molybdenum [Im-3m, No. 229], (100) cleavage through a layer of interstitial B, 2.52 B atoms/nm² (1 per 4 primitive surface cells), charge-neutral supercell, cleaved between atomic layers 1.58 Å apart
functional: RPBE on rescaled r2SCAN geometries
remark: not checked against measurements; may be of another magnetic state
change in relaxed cleavage energy per boron atom (energy of segregation from the crystal to the cleaved surface, negative means embrittlement): -2.57 eV
relative change in relaxed work of separation with respect to the pure crystal: -17.1 %
relaxed W_sep (total for the two surfaces): 4.94 J/m^2